First-principles data

At the r2SCAN+rVV10 level, Rb3CuSe2 in R-3c shows a formation energy per atom of -1.03 eV atom⁻¹.
According to DFT (r2SCAN), Ni$_4$TiS$_4$ in I$\bar{4}$2m has a formation energy per atom of -0.64 eV atom⁻¹.
According to DFT (r2SCAN), MnFeZn2 in Cmmm has a formation energy per atom of -0.04 eV atom⁻¹.
At the DFT (r2SCAN) level, NaTl2IrO6 in R3 shows a formation energy per atom of -0.96 eV atom⁻¹.
At the DFT (r2SCAN) level, Ni$_5$Al$_3$Ge$_2$ in Cmcm shows a formation energy per atom of -0.47 eV atom⁻¹.
At the DFT (r2SCAN) level, MnCoRhSi in F-43m shows a formation energy per atom of -0.60 eV atom⁻¹.
At the DFT (r2SCAN) level, HfCoRhGa in F$\bar{4}$3m shows a formation energy per atom of -0.70 eV atom⁻¹.
According to r2SCAN+U, Cu$_3$B$_2$P$_2$O$_9$(HPO$_4$)(OH)$_2$ in Cc has a formation energy per atom of -1.93 eV atom⁻¹.
At the DFT (r2SCAN) level, TiPd in P4/mmm shows a formation energy per atom of -0.55 eV atom⁻¹.
At the DFT (r2SCAN) level, Ti$_3$Co$_2$Zn$_3$ in P$\bar{6}$2m shows a formation energy per atom of -0.27 eV atom⁻¹.
According to DFT (r2SCAN), Y4SeS2 in R-3m has a formation energy per atom of -1.88 eV atom⁻¹.
According to DFT (r2SCAN), Sc$_7$Ir$_2$Te$_2$ in Imm2 has a formation energy per atom of -0.98 eV atom⁻¹.
According to DFT (r2SCAN), Cr$_2$NiRh$_5$ in I4/mmm has a formation energy per atom of -0.10 eV atom⁻¹.
At the r2SCAN+rVV10 level, Zr$_3$Te$_4$ in P6$_3$/m shows a formation energy per atom of -1.08 eV atom⁻¹.
According to DFT (r2SCAN), Ag$_{13}$Al$_2$ in P$\bar{1}$ has a formation energy per atom of -0.02 eV atom⁻¹.
At the DFT (r2SCAN) level, ZrNi$_2$Au in I$\bar{4}$m2 shows a formation energy per atom of -0.42 eV atom⁻¹.